{"formula": "Fe4Pd5", "sg": "I4/mmm", "xc": "GGA-PBEsol", "density of states within about 0.4 eV of the Fermi level [states/eV per atom]": 0.954, "spin polarisation near the Fermi level [%]": -55.40, "largest spin moment on one atom [μB]": 2.941}
{"formula": "Pd5Se", "sg": "C2/m", "xc": "PBEsol+DMFT", "largest lasting moment of a d shell in the paramagnet [μB]": 0.055, "largest instantaneous moment of a d shell [μB]": 0.710, "mass enhancement of the quasiparticles": 1.113}
{"formula": "6R-TaSe2", "case": "Au substituting for Ta (Au(Ta)) (site 1 of 2), 1 of 8 replaced", "xc": "rVV10", "substitution energy [eV]": 2.90}
{"formula": "Rh3CoAl4", "sg": "P4/mmm", "xc": "GGA-PBEsol", "lattice constant a [Å]": 2.943, "lattice constant c [Å]": 11.71}
{"formula": "K2TiRuO6", "sg": "Fm-3m", "case": "neutral Ru on the Ti site (Ru(Ti)), 40-atom simulation cell", "xc": "PBEsol+DMFT", "largest lasting moment of a d shell in the paramagnet [μB]": 0.755, "largest instantaneous moment of a d shell [μB]": 1.836}
{"formula": "NiCu5Al6", "sg": "Cmmm", "case": "neutral Al vacancy (next to 6 Al, 6 Cu and 2 Ni), 36-atom cell", "xc": "r²SCAN", "density of states within about 0.4 eV of the Fermi level [states/eV per atom]": 0.219}
{"formula": "SrZnC2O6", "sg": "R-3", "case": "S substituting for O (S(O)), 4.17% S substitution", "xc": "r²SCAN", "computed widest gap near the Fermi level [eV]": 3.982, "computed gap between filled and empty levels [eV]": 3.982}
{"formula": "Ru2PtAg", "sg": "R3m", "xc": "r²SCAN", "formation energy [eV per atom]": 0.11}
{"formula": "Hf3Si2", "sg": "P4/mbm", "case": "Sb substituting for Si (Sb(Si)), 1 of 12 replaced", "xc": "SevenNet-0 (machine-learned potential)", "substitution energy [eV]": 0.95}
{"formula": "Mg4ZnIn5", "sg": "P-1", "case": "neutral In vacancy (next to 4 In, 7 Mg and 1 Zn), 30-atom cell", "xc": "GGA-PBEsol", "density of states within about 0.4 eV of the Fermi level [states/eV per atom]": 0.397}
{"formula": "Mn3Fe2Ge3", "sg": "P63/mcm", "xc": "r²SCAN", "lattice constant a [Å]": 7.188, "lattice constant c [Å]": 4.897}
{"formula": "ordered NbW0.5Mo0.5", "sg": "F-43m", "case": "neutral vacancy on the Nb sublattice (V(Nb)) (next to 4 Nb and 4 W), supercell size: 32 atoms, reference: pure elements", "xc": "rMS-RPBEl", "remark": "doubtful: it includes the strain energy of another functional's geometry", "formation energy [eV]": 3.65}
{"formula": "Pd2In3", "sg": "P-3m1", "case": "Ti substituting for In (Ti(In)) (6-fold site), 1 of 18 replaced", "xc": "HSE", "substitution energy [eV]": 0.67}
{"formula": "1T-PtSe2", "sg": "P-3m1", "case": "Si substituting for Se (Si(Se)), 1 of 18 replaced", "xc": "rev-vdW-DF2", "density of states within about 0.4 eV of the Fermi level [states/eV per atom]": 0.252}
{"formula": "La3AgAl3Ge2", "sg": "P31m", "case": "neutral vacancy on the Al sublattice (V(Al)), 27-atom simulation cell", "xc": "r²SCAN+D3(BJ)-ATM+SOC", "density of states within about 0.4 eV of the Fermi level [states/eV per atom]": 0.446}
{"formula": "baryte (BaSO4)", "case": "(100) face, 4.4 Å slab", "xc": "r²SCAN", "ionization energy [eV]": 6.92}